Simulation summary

With r2SCAN, we obtain for HfPdAs [I4/mmm] a colour CIELAB (L*) of 76, a colour CIELAB (a*) of -4, a colour CIELAB (b*) of 1 and a colour CIELAB (C*) of 4. Calculations on Ga3GeLa2 [Fmmm] with r2SCAN yield a colour CIELAB (L*) of 73, a colour CIELAB (a*) of 9, a colour CIELAB (b*) of 2 and a colour CIELAB (C*) of 9. With r2SCAN, we obtain for PtSi3Y2 [Fmmm] a colour CIELAB (L*) of 74, a colour CIELAB (a*) of 0.00, a colour CIELAB (b*) of 1 and a colour CIELAB (C*) of 1. Calculations on Ti4C2ON [R-3m] with r2SCAN yield a colour CIELAB (L*) of 59, a colour CIELAB (a*) of 12, a colour CIELAB (b*) of -3 and a colour CIELAB (C*) of 13. Calculations on Ti2Nb3Mo4 [P-3m1] with r2SCAN yield a colour CIELAB (L*) of 81, a colour CIELAB (a*) of 1, a colour CIELAB (b*) of 1 and a colour CIELAB (C*) of 2. Calculations on CMgY3 [Pm-3m] with r2SCAN yield a colour CIELAB (L*) of 74, a colour CIELAB (a*) of -4, a colour CIELAB (b*) of -5 and a colour CIELAB (C*) of 6. With r2SCAN, we obtain for BiMgPd5 [P4/mmm] a colour CIELAB (L*) of 83, a colour CIELAB (a*) of 0.00, a colour CIELAB (b*) of 2 and a colour CIELAB (C*) of 2. With r2SCAN, we obtain for AuCd5Li6 [Immm] a colour CIELAB (L*) of 92, a colour CIELAB (a*) of 1, a colour CIELAB (b*) of -1 and a colour CIELAB (C*) of 2. Calculations on CuPt3Sr2Zn4 [P-4m2] with r2SCAN yield a colour CIELAB (L*) of 83, a colour CIELAB (a*) of -1, a colour CIELAB (b*) of 11 and a colour CIELAB (C*) of 11. With r2SCAN, we obtain for Cu3La2Si [Fmmm] a colour CIELAB (L*) of 79, a colour CIELAB (a*) of 4, a colour CIELAB (b*) of 14 and a colour CIELAB (C*) of 14. Calculations on La4SnGeTe2 [P2/m] with r²SCAN+rVV10 yield a colour CIELAB (L*) of 66, a colour CIELAB (a*) of -2, a colour CIELAB (b*) of -1 and a colour CIELAB (C*) of 2. Calculations on PdAgSn2 [P-3m1] with r2SCAN yield a colour CIELAB (L*) of 89, a colour CIELAB (a*) of 1, a colour CIELAB (b*) of 2 and a colour CIELAB (C*) of 2.